Simulation summary

Calculations on extra H atom at an interstitial site near the amorphous Hf<sub>0.5</sub>Zr<sub>0.5</sub>O<sub>2</sub>/amorphous SiO<sub>2</sub> interface (amorphous Hf<sub>0.5</sub>Zr<sub>0.5</sub>O<sub>2</sub> layer, 0.1 Å away from interface 1, bonded to 1 oxygen when the charge is +1 and to 1 hafnium when it is -1) with HISS (remark: one site in one model; a metastable level in HSE06; includes a wider rearrangement of the stack; not converged with the cell's size; the same calculation in HSE06 missed its lab check) yield an ε(0/-1) − E<sub>VBM</sub>, a-Hf<sub>0.5</sub>Zr<sub>0.5</sub>O<sub>2</sub> of 2.35 eV.